Crystal	System	Method	Remark	Nuclear quadrupole coupling constant C_Q of ⁶⁷Zn [MHz]
a-InGaZnO4 (cooling rate 270 K/ps)	Zn atom (bonded to 4 O at 1.91 to 1.99 Å), pristine, quenched model 2	LAK on r2SCAN geometries	such values missed their lab check; a learned potential made the glass	25.1